Calculated properties

Formula	Symmetry	Method	Result
KLi<sub>2</sub>As	R3m, #160	BLYP	elastic constant C33 42.42 GPa; elastic constant C44 3.21 GPa; Poisson's ratio (Hill average) 0.260
CaCuN	P42/mmc	DFT-PBEsol	elastic constant C33 138.1 GPa; elastic constant C44 41.57 GPa; Poisson's ratio (Hill average) 0.281; longitudinal speed of sound in a polycrystal 6.330 km/s; transverse speed of sound in a polycrystal 3.495 km/s; elastic Debye temperature 471.2 K